Compound; Theory; Remark; Desorption rate constant at 200 °C, log10(k/s⁻¹); Desorption rate constant at 300 °C, log10(k/s⁻¹); Desorption rate constant at 400 °C, log10(k/s⁻¹)
MoOBr4* on Si-terminated Mo5Si3(110); detailed balance with unit sticking on optB88-vdW//rev-vdW-DF2; the same calculation in rev-vdW-DF2 missed its lab check on binding energies; -20.8; -14.0; -9.2
H2 on the mixed aluminum/ruthenium-terminated RuAl (110) surface; detailed balance with unit sticking on RPBE//rev-vdW-DF2; the same calculation in rev-vdW-DF2 missed its lab check on binding energies; 8.7; 9.7; 10.4